DFT results

1. SrHg4In2 (space group I4/mmm): r2SCAN D$_{calc}$ 10.07 g/cm³, cohesive energy of the solid 1.45 eV/atom, N(E$_F$) 0.38 per eV per atom